Computed values

We ran PBE+D3(BJ) on HfVS4 [P2/c] and found that its mean atomic volume is 18.9 Å^3/atom. We ran DFT (PBEsol) on the (001) surface of PdTe2 [Pa-3] (6.8 Å film) and found that its IP is 4.94 eV. We ran PBEsol+D3 on a neutral oxygen interstitial (O$_{i}$) in MgSiP$_{2}$O$_{8}$ [Amm2, #38] (pure-element reservoirs, 24-atom supercell) (remark: doubtful: it includes the strain energy of another functional's geometry) and found that its E$_{f}$ is 2.50 eV. When a neutral vacant titanium site (Va$_{Ti}$) in TiZrN$_{2}$ [P4/mmm, #123] (pure-element reservoirs, 32-atom supercell) is calculated with DFT (LDA) (remark: doubtful: it includes the strain energy of another functional's geometry), the E$_{f}$ is 3.48 eV. When PtPdTe$_{4}$ [P2$_{1}$/c, #14] is calculated with DFT (PBEsol), the enthalpy of formation is -0.31 eV atom⁻¹. When a nanosheet of WSeTe [P6$_{3}$mc, #186] (2L) is calculated with r²SCAN+D3(BJ), the mean nearest-neighbour distance is 2.602 angstrom, the out-of-plane distance between the outermost atoms is 10.29 angstrom and the average interlayer spacing is 6.824 angstrom. When cuprite (Cu$_{2}$O) is calculated with DFT (PBE), the unit cell dimension a is 4.309 angstrom, the crystal density is 5.942 g cm⁻³, the mean nearest-neighbour distance is 1.866 angstrom and the average nearest-neighbor distance around Cu (CN = 2) is 1.866 angstrom. Measurements on Cu2O (Pn-3m) find a = 4.26 Å (cubic) and a density of 6 g/cm³ (293 to 298 K). When the (001) surface plane of Co$_{2}$GaAs [P2$_{1}$, #4] (slab thickness = 9.4 Å) is calculated with DFT (LDA), the calculated energy band gap is 0.00 eV. We ran RPBE on the (11$\bar{2}$0) surface plane of ZrTiCS [R3m, #160] (slab thickness = 8.4 Å) (remark: doubtful: it includes the strain energy of another functional's geometry) and found that its specific surface energy is 1.74 J/m2. When the (100) surface plane of BaFe$_{2}$P$_{2}$O$_{8}$ [P$\bar{1}$, #2] (slab thickness = 8.1 Å) is calculated with vdW-DF-C09, the magnetic moment is 0.62 μB per atom. When substitutional germanium on the silicon site (Ge$_{Si}$) (site 1 of 2) in PtPdSi$_{2}$ [P2$_{1}$/m, #11] (x_Ge = 25%) is calculated with rSCAN, the D(E) averaged from about 0.4 eV below to about 0.4 eV above E$_{F}$ is 0.249 states/eV per atom. When ScNbB$_{2}$ [Pmn2$_{1}$, #31] is calculated with PET-MAD-S 1.6 (machine-learned potential), the shear modulus (VRH average) is 146.5 GPa and the Hill Young's modulus E$_{H}$ is 339.1 GPa.